Computed values

| crystal | case | functional | remark | result |
|---|---|---|---|---|
| a shorted capacitor of tetragonal (P4mm) BaTiO3 (001) between Ru(0001) electrodes | 11 cation planes thick, ending in BaO, hcp Ru strained to fit the film, single domain | RPBE on r2SCAN+rVV10 geometries | the same calculation in HSE06 missed its lab check; an interface reacted | electron SBH at the interface on the tail side of the polarization vector 0.50 eV; electron barrier height for polarization directed toward the interface 0.60 eV; Schottky barrier for holes ΦBp (P away from the contact) 1.41 eV; Φp (P pointing toward the interface) 1.31 eV |
| a shorted capacitor of polar (Pca21) Hf0.5Zr0.5O2 (111) between Rh(111) electrodes | 6 cation planes thick, ordered alloy, fcc Rh strained to fit the film, abrupt single-domain model, polarization counted from cubic fluorite, with 1/2 F added for each outermost cation at its top interface, polarized away from the top interface | RPBE on r2SCAN+rVV10 geometries | the same calculation in HSE06 missed its lab check | electron SBH at the interface on the tail side of the polarization vector 1.89 eV; electron barrier height for polarization directed toward the interface 1.98 eV; Schottky barrier for holes ΦBp (P away from the contact) 2.27 eV; Φp (P pointing toward the interface) 2.18 eV |
| MFM capacitor at V = 0 (film: Pca21 HfO2 (001), both electrodes: W (110)) | 8 cation planes thick, bcc W strained to fit the film, abrupt single-domain model, polarization counted from cubic fluorite, with 1/2 N added for each outermost cation at its top interface, polarized away from the top interface | r2SCAN+rVV10 | the same calculation in HSE06 missed its lab check | electron SBH at the interface on the tail side of the polarization vector 1.97 eV; electron barrier height for polarization directed toward the interface 2.37 eV; Schottky barrier for holes ΦBp (P away from the contact) 3.01 eV; Φp (P pointing toward the interface) 2.62 eV |
| MFM capacitor at V = 0 (film: Pca21 ZrO2 (001), both electrodes: W (110)) | 8 cation planes thick, bcc W strained to fit the film, abrupt single-domain model, polarization counted from cubic fluorite, with 1/2 F added for each outermost cation at its top interface, polarized toward the top interface | PBEsol with a finer k-mesh on r2SCAN+rVV10 geometries | the same calculation in HSE06 missed its lab check | electron SBH at the interface on the tail side of the polarization vector 1.31 eV; electron barrier height for polarization directed toward the interface 1.49 eV; Schottky barrier for holes ΦBp (P away from the contact) 2.53 eV; Φp (P pointing toward the interface) 2.36 eV |
| wurtzite Al0.86Sc0.14N(0001) sandwiched between short-circuited N-terminated MoN(0001) electrodes | single-domain ordered alloy film of 8 cation planes, less abundant cation in zigzag chains, atomically sharp contacts to NiAs-type MoN strained to the film | HSE06 band edges on the r2SCAN+rVV10 line-up | this method missed its lab check; an electrode reconstructed; sensitive to spin | electron SBH at the interface on the tail side of the polarization vector 3.06 eV; electron barrier height for polarization directed toward the interface 3.79 eV; Schottky barrier for holes ΦBp (P away from the contact) 1.80 eV; Φp (P pointing toward the interface) 1.07 eV |
| wurtzite AlN(0001) capacitor with shorted HfN(110) electrodes | 8 cation layers, mismatch taken up by straining the rock-salt HfN, abrupt interfaces, no domain walls | HSE06 band edges on the r2SCAN+rVV10 line-up | this method missed its lab check | electron SBH at the interface on the tail side of the polarization vector 2.90 eV; electron barrier height for polarization directed toward the interface 1.77 eV; Schottky barrier for holes ΦBp (P away from the contact) 2.73 eV; Φp (P pointing toward the interface) 3.87 eV |
| shorted MIM capacitor with a wurtzite Al0.67Sc0.33N(0001) dielectric and Pt(111) electrodes | 8-cation-plane film, zigzag-chain ordered alloy, fcc Pt electrodes strained in-plane to match the film, sharp interfaces, single domain, W monolayer in place of the interfacial Pt plane of the top electrode, P directed away from the top interface | LDA on r2SCAN+rVV10 geometries | the same calculation in HSE06 missed its lab check | electron SBH at the interface on the tail side of the polarization vector 0.47 eV; electron barrier height for polarization directed toward the interface 1.90 eV; Schottky barrier for holes ΦBp (P away from the contact) 2.41 eV; Φp (P pointing toward the interface) 0.98 eV |
| polar orthorhombic Hf0.5Zr0.5O2(111) thin film (space group Pca2_1) with iridium (111) top and bottom electrodes shorted together | 6 cation planes thick, ordered alloy, fcc Ir strained to fit the film, abrupt single-domain model, polarization counted from cubic fluorite, with 1/2 O added for each outermost cation at its top interface, polarized away from the top interface | PBEsol with a finer k-mesh on r2SCAN+rVV10 geometries | the same calculation in HSE06 missed its lab check | electron SBH at the interface on the tail side of the polarization vector 2.51 eV; electron barrier height for polarization directed toward the interface 2.00 eV; Schottky barrier for holes ΦBp (P away from the contact) 1.48 eV; Φp (P pointing toward the interface) 1.99 eV |
| a shorted capacitor of wurtzite Al0.67Sc0.33N (0001) between Ti-ended TiN(111) electrodes | 8 cation planes thick, ordered alloy with zigzag chains of the rarer cation, rock-salt TiN strained to fit the film, abrupt single-domain model, with 1/3 N removed and 1/3 O added for each outermost cation at its top interface, polarized away from the top interface | HSE06 band edges on the r2SCAN+rVV10 line-up | this method missed its lab check; the electrode is strained by up to 5.6% | electron SBH at the interface on the tail side of the polarization vector 0.75 eV; electron barrier height for polarization directed toward the interface 2.15 eV; Schottky barrier for holes ΦBp (P away from the contact) 3.59 eV; Φp (P pointing toward the interface) 2.19 eV |
| ferroelectric o-phase (Pca21) ZrO2 (001) layer between two grounded N-terminated WN (0001) contacts | film: 8 cation layers, single domain, electrodes: NiAs-type WN strained to film, interfaces: abrupt, polarization reference: cubic fluorite | LDA on r2SCAN+rVV10 geometries | the same calculation in HSE06 missed its lab check; the electrode is strained by up to 6.8%; an electrode reconstructed | electron SBH at the interface on the tail side of the polarization vector 0.90 eV; electron barrier height for polarization directed toward the interface 2.86 eV; Φp (P pointing toward the interface) 0.98 eV |
| MFM capacitor at V = 0 (film: Pca21 Hf0.5Zr0.5O2 (001), both electrodes: V (111)) | film: 8 cation layers, ordered alloy, single domain, electrodes: BCC V strained to film, interfaces: abrupt, polarization reference: cubic fluorite | PBEsol with a finer k-mesh on r2SCAN+rVV10 geometries | the same calculation in HSE06 missed its lab check; an electrode reconstructed | electron SBH at the interface on the tail side of the polarization vector 0.87 eV; electron barrier height for polarization directed toward the interface 1.08 eV; Schottky barrier for holes ΦBp (P away from the contact) 3.16 eV; Φp (P pointing toward the interface) 2.96 eV |
| wurtzite Ga0.67Sc0.33N(0001) capacitor with Hf(0001) electrodes under short-circuit boundary conditions | hcp hafnium contacts strained to fit a film 8 cation layers thick, ordered alloy with the less common cation in zigzag chains, single polarization domain | PBEsol with a finer k-mesh on r2SCAN+rVV10 geometries | the same calculation in HSE06 missed its lab check; an interface reacted; rough, as the potential in the film isn't linear | electron SBH at the interface on the tail side of the polarization vector 0.68 eV; electron barrier height for polarization directed toward the interface 1.04 eV; Schottky barrier for holes ΦBp (P away from the contact) 2.30 eV; Φp (P pointing toward the interface) 1.94 eV |
| MFM capacitor at V = 0 (film: Pca21 Hf0.5Zr0.5O2 (111), both electrodes: Ru (0001)) | 6 cation planes thick, ordered alloy, hcp Ru strained to fit the film, abrupt single-domain model, polarization counted from cubic fluorite, with Sr in place of all the outermost cations and 1 O removed for each outermost cation at its top interface, polarized toward the top interface | HSE06 band edges on the r2SCAN+rVV10 line-up | this method missed its lab check; rough, as the potential in the film isn't linear | electron SBH at the interface on the tail side of the polarization vector 2.07 eV; electron barrier height for polarization directed toward the interface 3.09 eV; Schottky barrier for holes ΦBp (P away from the contact) 3.75 eV; Φp (P pointing toward the interface) 2.73 eV |
| shorted MIM capacitor with a wurtzite Al0.67Sc0.33N(0001) dielectric and W(110) electrodes | 8 cation planes thick, ordered alloy with zigzag chains of the rarer cation, bcc W strained to fit the film, abrupt single-domain model, with 2/3 N added for each outermost cation at its top interface, polarized toward the top interface | PBEsol on r2SCAN+rVV10 geometries | the same calculation in HSE06 missed its lab check | electron SBH at the interface on the tail side of the polarization vector 0.70 eV; electron barrier height for polarization directed toward the interface 1.71 eV; Schottky barrier for holes ΦBp (P away from the contact) 2.16 eV; Φp (P pointing toward the interface) 1.16 eV |
| m-phase (P21/c) HfO2(001) capacitor with Pt(110) top and bottom electrodes shorted together | d = 8 cation planes, strain-clamped to the polar phase, the 2-fold a axis along the polar phase's long axis, fcc Pt coherently strained to it, sharp single-domain model | RPBE on r2SCAN+rVV10 geometries | the same calculation in HSE06 missed its lab check; the electrode is strained by up to 6.2%; an electrode reconstructed | average electron Schottky barrier of the top and bottom interfaces 2.06 eV; hole Schottky barrier φp (top and bottom interface average) 2.16 eV |
| a shorted capacitor of polar (Pca21) ZrO2 (111) between Ru(0001) electrodes | 6 cation planes thick, hcp Ru strained to fit the film, abrupt single-domain model, polarization counted from cubic fluorite, with 1 O removed for each outermost cation at its top interface, polarized toward the top interface | PBEsol with a finer k-mesh on r2SCAN+rVV10 geometries | the same calculation in HSE06 missed its lab check | electron SBH at the interface on the tail side of the polarization vector 1.28 eV; electron barrier height for polarization directed toward the interface 1.01 eV; Schottky barrier for holes ΦBp (P away from the contact) 2.52 eV; Φp (P pointing toward the interface) 2.79 eV |
| MFM capacitor at V = 0 (film: Pca21 Hf0.5Zr0.5O2 (001), both electrodes: W (110)) | 8 cation planes thick, ordered alloy, bcc W strained to fit the film, abrupt single-domain model, polarization counted from cubic fluorite, with Mo in place of all the outermost cations and 1 O added for each outermost cation at its top interface, polarized toward the top interface | LDA on r2SCAN+rVV10 geometries | the same calculation in HSE06 missed its lab check | electron SBH at the interface on the tail side of the polarization vector 1.27 eV; electron barrier height for polarization directed toward the interface 1.84 eV; Schottky barrier for holes ΦBp (P away from the contact) 2.74 eV; Φp (P pointing toward the interface) 2.17 eV |
| polar Pca2_1 ZrO2(001) slab between two IrAl(110) electrodes held at the same potential | film: 8 cation layers, single domain, electrodes: CsCl-type IrAl strained to film, interfaces: abrupt, polarization reference: cubic fluorite | LDA on r2SCAN+rVV10 geometries | the same calculation in HSE06 missed its lab check | electron barrier height for polarization directed toward the interface 1.88 eV |
| short-circuited capacitor of tetragonal P4mm BaTiO3 (001) between a SrO-terminated SrRuO3(001) bottom electrode and a Pd(001) top electrode | N = 17 cation planes, TiO2 termination, cubic-perovskite SrRuO3 and fcc Pd strained into registry with the film, abrupt monodomain model, P down obtained spontaneously from P up | PBEsol with a finer k-mesh on r2SCAN+rVV10 geometries | the same calculation in HSE06 missed its lab check; sensitive to spin; a band edge is near the Fermi level in r2SCAN+rVV10, so carriers may spill into the film | electron SBH at the interface on the tail side of the polarization vector 0.36 eV; electron barrier height for polarization directed toward the interface 0.04 eV; Schottky barrier for holes ΦBp (P away from the contact) 1.46 eV; Φp (P pointing toward the interface) 1.78 eV |
| short-circuited Fe/KNbO3/Fe heterostructure (tetragonal P4mm film, all layers (001)-oriented) | KO-terminated film of 17 cation planes, bcc Fe electrodes coherently strained to the film, sharp interfaces, monodomain | PBEsol with a finer k-mesh on r2SCAN+rVV10 geometries | the same calculation in HSE06 missed its lab check; sensitive to the k-mesh; carriers spilled into the film in r2SCAN+rVV10, so barriers and fields reflect a pinned band edge, not the interface | electron SBH at the interface on the tail side of the polarization vector 0.25 eV; electron barrier height for polarization directed toward the interface -0.32 eV; Schottky barrier for holes ΦBp (P away from the contact) 1.29 eV; Φp (P pointing toward the interface) 1.86 eV |
| ferroelectric o-phase (Pca21) HfO2 (001) layer between two grounded Ti-terminated TiC (111) contacts | film thickness 8 cation planes, misfit strain taken up by rock-salt TiC, sharp interfaces, no domain walls, P measured from cubic fluorite | TASK on r2SCAN+rVV10 geometries | the same calculation in HSE06 missed its lab check; the film became distorted at an interface | electron SBH at the interface on the tail side of the polarization vector 1.41 eV; electron barrier height for polarization directed toward the interface 0.75 eV; Schottky barrier for holes ΦBp (P away from the contact) 4.39 eV; Φp (P pointing toward the interface) 5.05 eV |
| a shorted capacitor of tetragonal (P4mm) BaTiO3 (001) between LaO-ended LaNiO3(001) electrodes | 17 cation planes thick, ending in TiO2, cubic perovskite LaNiO3 strained to fit the film, abrupt single-domain model | PBEsol in Quantum ESPRESSO on r2SCAN+rVV10 geometries | the same calculation in HSE06 missed its lab check; carriers spilled into the film in r2SCAN+rVV10, so barriers and fields reflect a pinned band edge, not the interface; electrons in the film probably pin an interface's barrier | electron SBH at the interface on the tail side of the polarization vector 0.48 eV; electron barrier height for polarization directed toward the interface -0.38 eV; Schottky barrier for holes ΦBp (P away from the contact) 1.32 eV; Φp (P pointing toward the interface) 2.19 eV |
| ferroelectric o-phase (Pca21) Hf0.5Zr0.5O2 (001) layer between two grounded N-terminated HfN (111) contacts | d = 8 cation planes, ordered cation sublattice, B1-phase HfN strained to be commensurate with the film, one domain, abrupt junctions, P referred to the cubic fluorite parent phase | PBEsol with a finer k-mesh on r2SCAN+rVV10 geometries | the same calculation in HSE06 missed its lab check; the electrode is strained by up to 5.3%; an electrode reconstructed; sensitive to spin | electron SBH at the interface on the tail side of the polarization vector 1.10 eV; electron barrier height for polarization directed toward the interface 0.49 eV; Schottky barrier for holes ΦBp (P away from the contact) 2.91 eV; Φp (P pointing toward the interface) 3.51 eV |
| a shorted capacitor of tetragonal (P4mm) BaTiO3 (001) on SrO-ended SrRuO3(001) and under Al(001) | 17 cation planes thick, ending in TiO2, cubic perovskite SrRuO3 and fcc Al strained to fit the film, abrupt single-domain model, polarized away from the top interface | RPBE on r2SCAN+rVV10 geometries | the same calculation in HSE06 missed its lab check; an electrode reconstructed; sensitive to spin; carriers spilled into the film in r2SCAN+rVV10, so barriers and fields reflect a pinned band edge, not the interface | electron SBH at the interface on the tail side of the polarization vector -0.28 eV; electron barrier height for polarization directed toward the interface 0.07 eV; Schottky barrier for holes ΦBp (P away from the contact) 2.20 eV; Φp (P pointing toward the interface) 1.85 eV |
| (001)-oriented ferroelectric PbZr0.5Ti0.5O3 film (P4mm) sandwiched between short-circuited nickel-terminated NiAl(001) electrodes | 17 cation planes thick, ending in PbO, ordered alloy, CsCl-type NiAl strained to fit the film, abrupt single-domain model | spin-polarized r2SCAN+rVV10 on geometries relaxed without spin | the same calculation in HSE06 missed its lab check | electron SBH at the interface on the tail side of the polarization vector 1.51 eV; electron barrier height for polarization directed toward the interface 0.76 eV; Schottky barrier for holes ΦBp (P away from the contact) 1.30 eV; Φp (P pointing toward the interface) 2.05 eV |
| a shorted capacitor of tetragonal (P4mm) BaTiO3 (001) on SrO-ended SrRuO3(001) and under SrO-ended SrMoO3(001) | 17 cation planes thick, ending in TiO2, cubic perovskite SrRuO3 and cubic perovskite SrMoO3 strained to fit the film, abrupt single-domain model, polarized away from the top interface, reached by spontaneous reversal from the opposite polarity | RPBE on r2SCAN+rVV10 geometries | the same calculation in HSE06 missed its lab check; sensitive to the k-mesh; sensitive to spin; a band edge is near the Fermi level in r2SCAN+rVV10, so carriers may spill into the film | electron SBH at the interface on the tail side of the polarization vector 0.30 eV; electron barrier height for polarization directed toward the interface 0.06 eV; Schottky barrier for holes ΦBp (P away from the contact) 1.60 eV; Φp (P pointing toward the interface) 1.84 eV |
| tetragonal-phase (P4mm) PbTiO3 (001) capacitor with a SrO-ended SrRuO3(001) lower electrode and a SrO-ended SrMoO3(001) upper electrode, shorted | 17 cation planes thick, ending in TiO2, cubic perovskite SrRuO3 and cubic perovskite SrMoO3 strained to fit the film, abrupt single-domain model, polarized away from the top interface, reached by spontaneous reversal from the opposite polarity | PBEsol with a finer k-mesh on r2SCAN+rVV10 geometries | the same calculation in HSE06 missed its lab check; carriers spilled into the film in r2SCAN+rVV10, so barriers and fields reflect a pinned band edge, not the interface | electron SBH at the interface on the tail side of the polarization vector 0.60 eV; electron barrier height for polarization directed toward the interface -0.21 eV; Schottky barrier for holes ΦBp (P away from the contact) 1.03 eV; Φp (P pointing toward the interface) 1.84 eV |
| a shorted capacitor of polar (Pca21) Hf0.5Zr0.5O2 (111) between Pt(111) electrodes | 6 cation planes thick, ordered alloy, fcc Pt strained to fit the film, abrupt single-domain model, polarization counted from cubic fluorite, with Si in place of all the outermost cations at its top interface, polarized toward the top interface | PBEsol on r2SCAN+rVV10 geometries | the same calculation in HSE06 missed its lab check; an electrode reconstructed; rough, as the potential in the film isn't linear | electron SBH at the interface on the tail side of the polarization vector 1.94 eV; electron barrier height for polarization directed toward the interface 1.54 eV; Schottky barrier for holes ΦBp (P away from the contact) 2.02 eV; Φp (P pointing toward the interface) 2.42 eV |
| short-circuited metal-ferroelectric-metal capacitor of P4mm PbTiO3(001) with RuO2-terminated SrRuO3(001) as the metal | 17 cation planes thick, PbO-terminated, cubic perovskite SrRuO3 electrodes strained to the film, abrupt single-domain model, with Ca replacing all outermost cations at the top interface, P pointing toward the top interface | r2SCAN+rVV10 | the same calculation in HSE06 missed its lab check; sensitive to spin; a band edge is near the Fermi level in r2SCAN+rVV10, so carriers may spill into the film | electron SBH at the interface on the tail side of the polarization vector 1.30 eV; electron barrier height for polarization directed toward the interface 0.00 eV; Schottky barrier for holes ΦBp (P away from the contact) 0.66 eV; Φp (P pointing toward the interface) 1.96 eV |
| ferroelectric o-phase (Pca21) Hf0.5Zr0.5O2 (001) layer between two grounded Ti-terminated TiC (111) contacts | d = 8 cation planes, ordered cation sublattice, B1-phase TiC strained to be commensurate with the film, one domain, abrupt junctions, P referred to the cubic fluorite parent phase | HSE06 band edges on the r2SCAN+rVV10 line-up | this method missed its lab check; the film became distorted at an interface | electron barrier height for polarization directed toward the interface 0.77 eV |
| short-circuited CoSi2/o-Hf0.5Zr0.5O2/CoSi2 heterostructure (polar Pca2_1 phase, Si-terminated electrodes, all layers (001)-oriented) | 8 cation planes thick, ordered alloy, fluorite-type CoSi2 strained to fit the film, abrupt single-domain model, polarization counted from cubic fluorite, with 1/2 F added for each outermost cation at its top interface, polarized away from the top interface | TASK on r2SCAN+rVV10 geometries | the same calculation in HSE06 missed its lab check; the electrode is strained by up to 5.1%; an electrode reconstructed | electron SBH at the interface on the tail side of the polarization vector 1.94 eV; electron barrier height for polarization directed toward the interface 1.94 eV; Schottky barrier for holes ΦBp (P away from the contact) 3.37 eV; Φp (P pointing toward the interface) 3.37 eV |
| a shorted capacitor of tetragonal (P4mm) PbZr0.5Ti0.5O3 (001) between Pd(001) electrodes | 16 cation planes thick, ending in (Zr,Ti)O2 below and PbO above, ordered alloy, fcc Pd strained to fit the film, single domain, polarized toward the top interface | spin-polarized r2SCAN+rVV10 on geometries relaxed without spin | the same calculation in HSE06 missed its lab check; sensitive to the k-mesh; sensitive to spin | electron SBH at the interface on the tail side of the polarization vector 1.88 eV; electron barrier height for polarization directed toward the interface 2.02 eV; Schottky barrier for holes ΦBp (P away from the contact) 0.92 eV; Φp (P pointing toward the interface) 0.78 eV |